Simulation summary

With r²SCAN, we obtain for monoclinic CrNa2F8 (C2/m, no. 12) an effective density of states in the conduction band at room temperature of 1.5e+21 per cm³ and an energy of the opposite-spin conduction band minimum above the CBM of 0.80 eV.